DFT results

Formula	Symmetry	System	Functional	Remark	Result
In4Al2PN5	P3m1	-	WC	doubtful: it includes the strain energy of another functional's geometry	formation energy -0.37 eV/atom
CaSnO3	Cmcm, #63	-	PBEsol	-	formation energy -2.35 eV/atom
CaPb2SnTe4	P4/mmm, #123	biaxially strained by -1.2% in the (001) plane	PBEsol	doubtful	mean electronic relative permittivity 27.05; long-wavelength refractive index (mean over directions) 5.201
RhNiAg4	Pmmm, #47	lattice parameters set to RhPdAg4 values	HSE06	-	magnetic moment 0.32 μB/atom